Simulation summary

compound; space group; case; theory; theoretical energy band gap [eV]
Ni₃Pt₄Cu; P4/mmm; +1% [001] uniaxial strain; HSE06; 0.00
Ba₂PbMnO₆; P-3m1; uud state; SCAN0; 4.14
Ge₄SnSTe₄; R-3m; at p = 2 GPa; BEEF-vdW; 0.16
BaCaHgP2; Cmc21; -; SG4; 0.55
Ni₂Nb₂Si₃Ge; P4mm; -; WC; 0.00
Ti4IrNiAl6; Imm2; -; HISS; 0.00
Ag4NiIn3; P2/m; -; WC; 0.00
HfNi₆Ge₆; P6/mmm; -1.5% biaxial strain parallel to (0001); HSE12s+SOC; 0.00